Crystal & Case & Functional & Remark & Minimum titanium–chlorine Wiberg bond index & Largest Ti–Cl Wiberg bond order & Ti–O(oxo) Wiberg bond order & Smallest Wiberg bond order among the Ti–OH2 bonds & Greatest Ti–O$_w$ Wiberg index among the water ligands \\
\hline
[TiOCl$_2$(H$_2$O)$_3$] species in an aqueous medium & geometry: distorted octahedral, multiplicity: 1 & ωB97M-V/SMD//B3LYP-D4 with no outer waters & a structure keeps a stray imaginary mode & 0.70 & 0.72 & 2.00 & 0.13 & 0.33 \\